Computed values

VGeSi(110) surface (#22), film thickness 6.1 Å
functional: DFT (r2SCAN)
density of states within about 0.2 eV of the Fermi level: 0.522 states/eV per atom

WNbSe4 (#8)
functional: DFT (LDA)
density of states within about 0.2 eV of the Fermi level: 0.503 states/eV per atom

Ni2CoFe5(010) surface (#35), film thickness 9.6 Å
functional: DFT (PBEsol)
density of states within about 0.2 eV of the Fermi level: 1.085 states/eV per atom
spin polarisation near the Fermi level: -33.76 %
largest spin moment on one atom: 2.869 μB

bismuth oxytelluride (#139)
functional: DFT (LDA)
density of states within about 0.2 eV of the Fermi level: 0.044 states/eV per atom

NaBi, (110) film, about 7 Å thick ({100} on the underlying cubic axes), with Rb for the outermost Na
functional: WC
remark: doubtful
density of states within about 0.2 eV of the Fermi level: 1.073 states/eV per atom

LaIrGe3 (I4mm), (100) surface, 8.8 Å film
functional: DFT (r2SCAN)
remark: doubtful
density of states within about 0.2 eV of the Fermi level: 0.420 states/eV per atom

germanium monoarsenide(100) surface (#107), film thickness 16.8 Å
functional: DFT (PBE)
remark: doubtful
density of states within about 0.2 eV of the Fermi level: 0.386 states/eV per atom

NiCo2Si6 (#139)
functional: DFT (LDA)
density of states within about 0.2 eV of the Fermi level: 0.249 states/eV per atom

TiZrSi2(100) surface (#31), film thickness 7.5 Å
functional: PW91
density of states within about 0.2 eV of the Fermi level: 0.591 states/eV per atom

VIr3 (I4/mmm), (100) surface, 7.6 Å film
functional: optB88-vdW
density of states within about 0.2 eV of the Fermi level: 0.963 states/eV per atom

PtHfSi2 (#31)
functional: DFT (PBE)
density of states within about 0.2 eV of the Fermi level: 0.304 states/eV per atom

TaNbC2 (P-6m2), (11-20) surface, 3.7 Å film
functional: BLYP
density of states within about 0.2 eV of the Fermi level: 0.300 states/eV per atom